Calculated properties

According to hybrid DFT (HSE06), a neutral Zn-on-Cd antisite (Zn$_{Cd}$) in cadmium zinc selenide CdZn$_{2}$Se$_{3}$ in No. 119 (simulation box of 30 atoms) has an average displacement of first-nearest-neighbor atoms away from the defect site of -0.143 Å and a maximum host-atom displacement of 0.143 Å.
At the DFT (PBEsol) level, the copper silver antimonide Cu$_{3}$AgSb$_{4}$ in No. 8 shows a V/N of 19.2 Å³ per atom.